Simulation summary

Calculations on the (001) facet of Al3Ru2 (space group I4/mmm) (14.4 Å film) with PBE yield an E_surf of 1.29 J m⁻². With MACE-MPA-0 (machine-learned potential), we obtain for the (100) surface of Sc2InN3 (space group C2/m) (13.6 Å film) an E_surf of 1.02 J m⁻². Calculations on the (111) facet of NaTl-type ZnLi (space group Fd-3m) (3.5 Å film) with PBE (remark: doubtful: it includes the strain energy of another functional's geometry) yield an E_surf of 0.68 J m⁻². Calculations on the (100) facet of NiAuLi2O4 (space group I-4m2) (10.8 Å film) with PW91 yield an E_surf of 0.34 J m⁻².